When a MgTe(100) slab (P42/mnm, tetragonal) (slab thickness = 3.9 Å) is calculated with HSE06+BSE, the ground-state direct-exciton binding energy is 1.355 eV and the first bright exciton energy E_X is 2.395 eV.
We ran HSE06+BSE on Ca2OCl2 (P-3m1, trigonal) and found that its ground-state direct-exciton binding energy is 1.048 eV, its first bright exciton energy E_X is 5.130 eV and its refractive index n at 589 nm with electron-hole interaction is 1.873.
When Ca3V2O8 (R-3m) is calculated with HSE06+BSE, the ground-state direct-exciton binding energy is 1.756 eV, the first bright exciton energy E_X is 3.953 eV, the threshold energy for strong absorption (10 per micrometer) is 3.853 eV, the R at 589 nm is 12.04 % and the real part of the complex refractive index at 589 nm is 2.062. Experimentally, Ca3V2O8 (R3c) has a refractive index of 1.89 (single crystal, about 2% Nd).
When TaNbSnO6 (Cm, monoclinic) is calculated with HSE06+BSE, the ground-state direct-exciton binding energy is 0.629 eV, the first bright exciton energy E_X is 3.079 eV and the refractive index n at 589 nm with electron-hole interaction is 2.388.
When ordered Sn0.5Si2.5N4 (Pm, monoclinic) is calculated with HSE06+BSE, the ground-state direct-exciton binding energy is 0.682 eV, the first bright exciton energy E_X is 4.131 eV and the refractive index n at 589 nm with electron-hole interaction is 2.096.
When a freestanding sheet of AsSeCl (P63mc, hexagonal) (thickness 1 layer) is calculated with HSE06+BSE, the ground-state direct-exciton binding energy is 0.675 eV and the first bright exciton energy E_X is 2.103 eV.
When H4NCl (P-43m) is calculated with HSE06+BSE, the ground-state direct-exciton binding energy is 0.677 eV, the first bright exciton energy E_X is 5.768 eV and the refractive index n at 589 nm with electron-hole interaction is 1.789. In the lab, H4NCl (α) shows a refractive index of 1.6326 (at 686 nm).
We ran HSE06+BSE on zircon-type LuVO4 (remark: doubtful) and found that its ground-state direct-exciton binding energy is 1.076 eV.
We ran HSE06+BSE on a CaZnP(110) slab (C2/m, monoclinic) (slab thickness = 3.7 Å) and found that its ground-state direct-exciton binding energy is 0.891 eV and its first bright exciton energy E_X is 0.614 eV.
When the (100) surface of HfO2 (Pmn21) (3.4 Å film) is calculated with HSE06+BSE, the ground-state direct-exciton binding energy is 1.982 eV and the first bright exciton energy E_X is 3.690 eV.
We ran HSE06+BSE on a freestanding sheet of Li2PdBr6 (P-31m, trigonal) (thickness 1 layer) and found that its ground-state direct-exciton binding energy is 1.877 eV and its first bright exciton energy E_X is 1.299 eV.
When SrO3 (Aea2, orthorhombic) is calculated with HSE06+BSE, the ground-state direct-exciton binding energy is 2.503 eV.